| Compound | Space group | System | Method | Remark | Result | experiment |
|---|---|---|---|---|---|---|
| La on top of Ge(110) | - | - | r²SCAN | - | interface energy -4.13 J/m² | - |
| Pm-3m ErMg(110) on Pm-3m LaAlO3(110) | - | - | r²SCAN+rVV10 | this method failed a lab check: work of separation | work of separation 2.64 J/m² | - |
| AlInN2(010) (Pmc2_1) [wurtzite (10-10)] with a LaCu2(10-11) (P6/mmm) overlayer, lattice match 3 | - | - | r²SCAN+rVV10 | this method failed a lab check: work of separation | work of separation 2.86 J/m² | - |
| I4/mmm SrGa4(112) on C2/m CuAl(001) | - | - | r²SCAN+rVV10 | - | work of separation 1.99 J/m²; shortest distance across 2.35 Å; contact potential -0.655 eV | - |
| interface between Na(110) and tungsten carbide-structured TaN(10−10) | - | - | r²SCAN+rVV10 | - | work of separation 1.34 J/m²; work of adhesion (at most twice the metal's surface energy) 0.526 J/m²; contact angle 0 degrees; spacing 2.26 Å | - |
| Mg(OH)2/WTeS heterobilayer | - | - | r²SCAN+rVV10 with HSE06 band edges | - | electron barrier from the lower sheet into the upper 3.36 eV | - |
| BaTiO3(100) (Amm2)/SrS2(112) (I4/mcm) heterojunction | - | - | r²SCAN+rVV10 with HSE06 band edges | - | valence offset (film less substrate) -3.12 eV; conduction offset (film less substrate) -1.98 eV | - |
| Fm-3m HfC(100) on P213 RuSi(100) | - | - | r²SCAN+rVV10 | - | shortest distance across 2.01 Å; interface dipole -0.412 eV | - |
| magnesium zirconate (MgZrO3) | R-3, No. 148 | (0001) surface | r²SCAN | - | ionization energy 6.12 eV | - |
| Zr5Al3C(10-10) (P6_3/mcm)/AgAlS2(101) (I-42d) interface | - | - | r²SCAN+rVV10 with HSE06 band edges | this method failed a lab check: a barrier's change between two metals on one substrate | electron barrier 0.984 eV; hole barrier 2.21 eV | - |
| amorphous Mg0.8Tb0.2O1.1 on 4H-SiC | - | - | dielectric-dependent PBE0 | a learned potential made the glass; 4f levels left out | calculated insulator gap 5.55 eV | - |
| Cu2ZnGeS4(001) (I-42m) with a Bi2TeO6(010) (Cmce) overlayer | - | - | r²SCAN+rVV10 | - | work of separation 0.709 J/m²; shortest distance across 2.11 Å; interface dipole 0.701 eV | - |
| HfO2(100) (P4_2/nmc)/Bi12GeO20(110) (I23) heterojunction | - | - | r²SCAN+rVV10 with HSE06 band edges | - | valence offset (film less substrate) -0.406 eV; conduction offset (film less substrate) 2.53 eV | - |
| TaTi/a-Al2O3 interface | - | - | r²SCAN | a learned potential made the glass; this method failed a lab check: effective work function on HfO₂ | effective work function 3.74 eV | - |
| cubic MoBaO3 | - | - | r²SCAN | - | density 7.01 g/cm³; energy above competing phases -26 meV/atom; cohesive energy 5.87 eV/atom; states at Fermi level 0.31 per eV per atom | density 7.079 g/cm³ (perovskite type, X-ray cell volume) |
| P6/mmm AlB2(0001) on F-43m AlP(110) | - | - | r²SCAN+rVV10 | this method failed a lab check: work of separation | work of separation 1.29 J/m² | - |
| K2O(110) (Fm-3m)/CaSnO3(100) (Pnma) heterojunction | - | - | r²SCAN+rVV10 with HSE06 band edges | - | valence offset (film less substrate) 3.09 eV; conduction offset (film less substrate) 2.10 eV | - |
| interface between CuPd(110) and MoN(10−10) | - | - | r²SCAN+rVV10 | - | work of separation 2.49 J/m²; work of adhesion (at most twice the metal's surface energy) 2.49 J/m²; contact angle 74.0 degrees; spacing 1.84 Å | - |
| Ge3N4(10-10) (P31c) with a NbB(010) (Cmcm) overlayer | - | - | r²SCAN+rVV10 | this method failed a lab check: work of separation | work of separation 3.93 J/m² | - |
| SnO2(100) (P4_2/mnm)/AlAs(110) (F-43m) heterojunction | - | - | r²SCAN+rVV10 with HSE06 band edges | - | valence offset (film less substrate) -2.93 eV; conduction offset (film less substrate) -2.06 eV | - |
| GaAs(111)B (F-43m) with an Ag(111) (Fm-3m) overlayer, lattice match 3 | - | - | r²SCAN+rVV10 | this method failed a lab check: work of separation | work of separation 1.27 J/m² | - |
| MoSeTe on Mo0.75W0.25S2 | - | - | HSE06 with r²SCAN's spin-orbit shift | - | calculated lower sheet's gap 2.06 eV; calculated upper sheet's gap 1.59 eV | - |
| Bi2Te3/GaS heterobilayer | - | - | r²SCAN+rVV10 with HSE06 band edges | this method failed a lab check: barrier for holes | hole barrier from the lower sheet into the upper -1.21 eV | - |
| chalcopyrite cadmium silicon arsenide(102) surface | I-42d, No. 122 | - | r²SCAN+rVV10 | - | surface energy 0.79 J/m2 | - |
| Fm-3m NdTe(100) on Pca21 ZrO2(100) | - | - | r²SCAN+rVV10 | this method failed a lab check: work of separation | work of separation 1.10 J/m² | - |
| AlSb(110) (F-43m)/LiI(110) (Fm-3m) heterojunction, lattice match 3 | - | - | r²SCAN+rVV10 with HSE06 band edges | - | valence offset (film less substrate) 2.23 eV; conduction offset (film less substrate) -1.18 eV | - |
| AuSn4(001) (Ccce)/AlSb(110) (F-43m) interface | - | - | r²SCAN+rVV10 with HSE06 band edges | this method failed a lab check: a barrier's change between two metals on one substrate | electron barrier 1.05 eV; hole barrier 0.502 eV | - |
| Ta2B | I4/mcm | - | r²SCAN | - | work of adhesion to MgO(001) by r2SCAN 1.14 J/m² | - |
| GaAs(110) (F-43m) with an YInO3(11-20) (P6_3cm) overlayer | - | - | r²SCAN+rVV10 | - | work of separation 0.937 J/m²; shortest distance across 1.88 Å; interface dipole -0.854 eV | - |
| PtTeS/HfSe2 heterobilayer | - | - | r²SCAN+rVV10 with HSE06 band edges | - | electron barrier from the lower sheet into the upper -0.443 eV | - |
| Ruddlesden-Popper Ba2SnO4 | I4/mmm | - | an estimate of the branch point (r²SCAN) | - | height of the branch point above the valence-band top 2.61 eV | - |
| ThY3N4(010) surface | Cmmm, No. 65 | - | r²SCAN | - | surface energy 1.15 J/m2 | - |